Computed values

Task: estimate the r²SCAN result for cubic Pd$_{3}$Tl [Pm-3m, #221].
Answer: enthalpy of formation -0.2 eV per atom

Q: What does r²SCAN give for orthorhombic Bi₄GaW₄Ta₉Cs [#51]?
A: The enthalpy of formation is 0.0 eV per atom.

Q: What does r²SCAN give for monoclinic MgLi₂SiTe₃Se [#7]?
A: The enthalpy of formation is -0.8 eV per atom.

Task: estimate the r²SCAN result for rhombohedral Ni$_{7}$Ti$_{9}$O$_{24}$ [R3, #146].
Answer: enthalpy of formation -2.6 eV per atom